Computed values

LuTeCl [P4/nmm]; WC; electron effective mass: 0.35 electron masses
BeAg2I3Br [Cm]; r2SCAN; electron effective mass: 0.28 electron masses
KHBrI [Pm]; MVS; electron effective mass: 0.42 electron masses
Ba2Ga2O5 [C2/m]; r2SCAN; electron effective mass: 0.37 electron masses
Ca3PF3 [P21/m]; PBEsol; electron effective mass: 0.55 electron masses
K2NaAuO [P4/mmm]; PBEsol; electron effective mass: 0.33 electron masses
Pb4CdS3Se2 [R3m]; PBEsol (remark: doubtful); electron effective mass: 0.14 electron masses
Mg2CdZnS4 [R3m]; mBJ; electron effective mass: 0.30 electron masses
Ga3BP4 [Amm2]; SG4 (remark: doubtful); electron effective mass: 0.40 electron masses
Mg2Cd4SeSTe4 [Cm]; r2SCAN; electron effective mass: 0.14 electron masses
BaPdF6 [Fm-3m]; GLLB-SC (remark: doubtful); electron effective mass: 1.21 electron masses
ordered ScOBr0.5I0.5 [P4mm]; MS1; electron effective mass: 2.48 electron masses